VBaN2I in C222_1 by r2SCAN+rVV10 => enthalpy of formation -1.4 eV per atom
Al2PdYb in Cmcm by DFT-r2SCAN => average binding energy of interstitial H 0.16 eV per atom, volumetric strain ΔV/V0 due to filling with H 3.2 %, hydrogen atoms accommodated per host formula unit 2, energy of the H-filled structure relative to competing phases 156 meV/atom, mean hydrogen binding energy in the H-filled host 0.16 eV
Pb2MgWO6 in C2 by DFT-r2SCAN => enthalpy of formation -2.1 eV per atom
InPdSc in P-62m by DFT-r2SCAN => atomic volume 19 Å³/atom